compound	symmetry	system	method	work function [eV]
FeGe2	I4/mcm	(101) surface	DFT-r2SCAN	4.5